First-principles data

Within DFT (r2SCAN), YZrNi2 (space group Pmn2_1) is found to have a V/N of 18.2 Å^3/atom.
Within DFT (r2SCAN), Li3BN2 (space group P21/c) is found to have a computed band gap of 4.01 eV.
Within r2SCAN+rVV10, NePt3O4 (space group Pm-3n) (nonmagnetic calculation) is found to have a heat of formation of -0.44 eV/atom.
Within DFT (PBE), the (001) surface plane of CsRhPb4 (space group P4/nbm) (alternative termination) is found to have an E_surf of 0.25 J/m2.
NaFe2O4 (space group P-1) was studied in r2SCAN+U, where its magnetization M equals 0.00 μB/atom.
Within DFT (PBE), CsIr (space group Cmcm) is found to have a density of 7.29 g/cm3, a decomposition energy (negative if stable) of 540 meV per atom, a cohesive energy (E_coh) of 3.49 eV/atom and a DOS at EF of 0.42 per eV per atom.
Within DFT (r2SCAN), LaGdAc2O6 (space group C2/m) (remark: the magnetic order is undecided) is found to have a magnetization M of 0.00 μB/atom.
Within r2SCAN+rVV10, Pt2Pb3 (space group P-3m1) is found to have a density of 14.00 g/cm3, a decomposition energy (negative if stable) of 114 meV per atom, a cohesive energy (E_coh) of 4.44 eV/atom and a DOS at EF of 0.47 per eV per atom.